| Compound | Space group | Case | Theory | Remark | Result |
|---|---|---|---|---|---|
| ScPt2Ag | I4/mmm | - | r²SCAN+SOC | - | mean density of states in a window of roughly ±0.4 eV centred on E_F 0.330 states/eV per atom |
| SnNbTaTe₆ | Cm, no. 8 | - | r²SCAN+rVV10 | - | mean Ta–neighbor distance (6 nearest neighbors) 2.805 Å; mean Nb–neighbor distance (6 nearest neighbors) 2.817 Å |
| Ga₂CuSc₂ | P4/mbm, no. 127 | neutral Ga(Sc) center, 30-site supercell, all Δμ = 0 relative to the elemental phases | PET-MAD-S 1.6 (machine-learned potential) | - | formation energy E_f 1.52 eV |
| HfTa4Nb5 | P4/mmm | (110) surface, 9.3 Å film | HSE06 | doubtful | mean density of states in a window of roughly ±0.2 eV centred on E_F 1.081 states/eV per atom |
| Sb4In2Se3S5Cl2 | P1 | - | PBEsol | doubtful | harmonic average of the effective mass of holes over crystal directions 0.483 mₑ |
| BaTlSb | P63mc | - | HISS | - | theoretical lowest direct band-gap energy E_dir 1.518 eV |
| stannite SnCdCu₂Se₄ | I4̄2m, no. 121 | Ni(Sn) center, 1 out of 4 | TM | doubtful: the moment doesn't fit the electron count, so bands are partly filled on this k-mesh | total spin magnetic moment of the cell 1.852 μB; largest atomic spin magnetic moment 1.077 μB |
| PtPd2Ge4 | R-3m | - | PBEsol | - | K_0 132 GPa |
| Cu₃Co₃Ta₂ | Cm, no. 8 | - | HISS | - | theoretical energy gap 0.00 eV |
| AlIn₂F₆ | C2/m, no. 12 | - | SevenNet-l3i5 (machine-learned potential) | without LO-TO splitting | ω_max(Γ) 536 cm-1 |
| Sn₄La₃Ca₃ | Amm2, no. 38 | Y(La) center (site 1 of 2), 1 out of 9 | r²SCAN+D3(BJ)+SOC | doubtful: it includes the strain energy of another functional's geometry | ΔE_sub 0.28 eV |
| RhSrPF | P4/nmm, no. 129 | Sb(P) center, 1 out of 8 | r²SCAN | - | mean density of states in a window of roughly ±0.4 eV centred on E_F 0.400 states/eV per atom |